| Compound | Space group | Theory | Computed energy band gap [eV] | lab value |
|---|---|---|---|---|
| SrBi2Te4 | R-3m | HSE06 with spin-orbit coupling | 0.31 | - |
| Cs2MnSnCl6 | Fm-3m | r2SCAN | 2.64 | - |
| Ra2TiPoO6 | Imm2, #44 | DD-r2SCANH with spin-orbit coupling | 3.73 | - |
| CaGe(BO3)2 | R-3 | r2SCAN | 5.50 | - |
| Mg2MnPBr3 | Pmm2, #25 | r2SCAN | 0.92 | - |
| Cs3AuSn4 | Pmmn | HSE06 | 1.07 | - |
| AlSbTe | I-4m2, #119 | r2SCANh | 2.50 | - |
| HfZrSe4 | P2/m, #10 | r2SCAN+rVV10 | 0.66 | - |
| NaFeF4 | I41md, #109 | r2SCAN+U | 3.72 | - |
| AgInS2 | R-3m | r2SCAN | 0.41 | AgInS2 (chalcopyrite, I-42d): band gap = 1.9 eV (direct, at unspecified low temperature, electroreflectance) |
| NbMoO5Br | Cm, #8 | HSE06 | 2.53 | - |
| elpasolite Cs2KYF6 | - | r2SCAN0 | 10.09 | - |